Compound; System; Method; Remark; Result
clean TiN(100); "reaction [C4H9S]* + InMe3 → Me* + [C4H9S]InMe2 (InMe3 = trimethylindium) at a full inhibitor layer of butanethiol (bound by BuSH → C4H9S* + ½ H2; 5.6 per nm²), less one molecule per cell,, 1.78 nm² cell, gas at 10 Pa"; transition-state theory on optB88-vdW//r2SCAN+rVV10; "not checked against measurements; from a constrained structure, not a true saddle; its electronic state is in doubt; the products lie above the transition state; the reference layer relaxed to a lower form; the top may be a constrained point on the way into the layer; with estimated vibrations"; "Arrhenius activation energy of the reaction from the adsorbed state at 250 °C 0.47 eV; log10 of the rate constant from the adsorbed state in s⁻¹ at 250 °C 6.6"
bare W(110); "reaction SiH3(NSi2H6) → SiH2(NSi2H6)* + H* at a full inhibitor layer of aniline (bound by aniline → C6H6N* + ½ H2; 2.7 per nm²), 1.48 nm² cell, gas at 10 Pa"; transition-state theory on r2SCAN+rVV10; "not checked against measurements; from a constrained structure, not a true saddle; the inhibitors move aside, over an unknown barrier; the rate leaves out the wait in a deeper state, so may be far too fast; the top may be a constrained point on the way into the layer; with estimated vibrations"; "Arrhenius activation energy of the reaction from the adsorbed state at 250 °C 0.34 eV; base-10 logarithm of the Arrhenius A factor for reaction from the adsorbed precursor state in s⁻¹ at 250 °C 12.1; log10 of the rate constant from the adsorbed state in s⁻¹ at 250 °C 8.8; decadic logarithm of the reverse reaction rate constant, k in s⁻¹, at 250 °C -6.1; log10 of the reaction probability at 250 °C -2.2"
a-HfO2 with 6.7 F/nm²; reaction Hf(NMe2)4 → Hf(NMe2)3* + NMe2* (Hf(NMe2)4 = tetrakis(dimethylamido)hafnium), 1.19 nm² cell, gas at 10 Pa; transition-state theory on ωB97M-V//r2SCAN+rVV10; "r2SCAN+rVV10 missed its lab check on sticking probabilities; a lower path may exist; one patch of a glass that a learned potential made; the saddle may be that of another motion; the slab has a lower form"; "Arrhenius activation energy of the reaction from the adsorbed state at 250 °C 1.46 eV; log10 of the rate constant from the adsorbed state in s⁻¹ at 250 °C 1.3; decadic logarithm of the reverse reaction rate constant, k in s⁻¹, at 250 °C -1.1; log10 of the forward rate per site in s⁻¹ at 250 °C, ignoring the reverse reaction 1.3"
(101) face of α-cristobalite (SiO2) bearing 4.9 single silanol groups per square nanometer; "reaction O-H* + MoCl5 → O-MoCl4* + HCl at a full inhibitor layer of (dimethylamino)trimethylsilane (bound by SiMe3(NMe2) + H* → SiC3H9* + C2H7N; 2.5 per nm²), 1.63 nm² cell, gas at 10 Pa"; transition-state theory on optB88-vdW//r2SCAN+rVV10; "not checked against measurements; with estimated vibrations"; "Arrhenius activation energy of the reaction from the adsorbed state at 400 °C 1.79 eV; log10 of the rate constant from the adsorbed state in s⁻¹ at 400 °C -2.6; decadic logarithm of the reverse reaction rate constant, k in s⁻¹, at 400 °C 8.8; log10 of the reaction probability at 400 °C -15.6"